Calculated properties

At the r2SCAN+rVV10 level, Ba₃As₂P (213̄2) (P6̄2m, No. 189) (remark: may be polar) shows a surface formation energy of 0.76 J m⁻².
At the r2SCAN+rVV10 level, chalcopyrite CdGeAs₂ (1 0 0) shows a surface formation energy of 0.80 J m⁻².
At the r2SCAN+rVV10 level, AgCuHgSiS₄ (1 0 1) (I4̄, No. 82) shows a surface formation energy of 0.53 J m⁻².
At the r2SCAN+rVV10 level, Mo₂TeSe₃ (0 1 0) (Pbcm, No. 57) shows a surface formation energy of 0.19 J m⁻².
At the r2SCAN meta-GGA level, the (010) surface of Fe2Ni (Cmcm) shows a surface formation energy of 2.35 J m⁻².
According to r2SCAN+rVV10, pyrite-type MgTe₂ (3 0 2) has a surface formation energy of 0.55 J m⁻².
At the r2SCAN meta-GGA level, the (100) surface of SrO (Pm-3m) (remark: perhaps lowered by a distortion) shows a surface formation energy of 0.62 J m⁻².
According to r2SCAN+rVV10, CaSe (2 1 1) (F4̄3m, No. 216) has a surface formation energy of 0.65 J m⁻².
At the r2SCAN meta-GGA level, Nb₅Ga₃ (1 1 2) (I4/mcm, No. 140) shows a surface formation energy of 2.30 J m⁻².
At the r2SCAN meta-GGA level, HfZrN (101̄1) (P3m1, No. 156) shows a surface formation energy of 1.66 J m⁻².
At the r2SCAN meta-GGA level, GdV₂O₄ (1 0 1) (Pnma, No. 62) shows a surface formation energy of 1.43 J m⁻².
At the r2SCAN+D4 level, the (401) surface of SbAs3Te6 (Cm) shows a surface formation energy of 0.19 J m⁻².
At the r2SCAN meta-GGA level, TiW₄ (1 1 1) (C2/m, No. 12) shows a surface formation energy of 3.19 J m⁻².
At the r2SCAN meta-GGA level, SrNdAlO₄ (1 0 0) (I4mm, No. 107) shows a surface formation energy of 1.46 J m⁻².
According to r2SCAN meta-GGA, chalcopyrite InGaP₂ (1 0 1) (I4̄2d, No. 122) has a surface formation energy of 1.03 J m⁻².
According to r2SCAN+rVV10, the (110) surface of sulvanite Cu3NbSe4 (P-43m) has a surface formation energy of 0.77 J m⁻².
According to r2SCAN meta-GGA, Co₄Ir₅ (0 1 0) (Immm, No. 71) has a surface formation energy of 2.52 J m⁻².
At the r2SCAN meta-GGA level, Li₅Mg₂Ag₅ (0 0 1) (C2/m, No. 12) shows a surface formation energy of 0.73 J m⁻².
According to r2SCAN+U, CrNb(P₂O₇)₂ (0 1 1) (P1, No. 1) (remark: may be polar) has a surface formation energy of 1.22 J m⁻².
At the r2SCAN+rVV10 level, NbIBr₃ (1 0 1) (Immm, No. 71) shows a surface formation energy of 0.25 J m⁻².
According to r2SCAN meta-GGA, InAl₃N₄ (0 1 0) (Cm, No. 8) has a surface formation energy of 1.96 J m⁻².
According to r2SCAN meta-GGA, Zr₃Si (1 1 0) (P4₂/n, No. 86) has a surface formation energy of 1.83 J m⁻².
At the r2SCAN meta-GGA level, Hf₅CuSb₃ (101̄0) (P6₃/mcm, No. 193) shows a surface formation energy of 1.21 J m⁻².
According to r2SCAN+rVV10, CuIn₂AsTe₂ (1 1 6) (I4̄m2, No. 119) has a surface formation energy of 0.54 J m⁻².